Computed values

Crystal	Case	Theory	Remark	Result
low-density non-crystalline InGaZnO4 (mass density 4.75 g/cm³)	In atom (bonded to 5 O at 2.05 to 2.21 Å), defect-free, quenched sample 1	r²SCAN with semicore states	such values missed their lab check, which had only other elements; a learned potential made the glass	QCC C_Q for In-115 337 MHz
gas-phase dissociation GaCl2(SMe)⁺ → GaCl(SMe)⁺ + Cl	-	ωB97M-V//ωB97X-D3(BJ)	not checked against measurements	fragmentation energy at 0 K 2.20 eV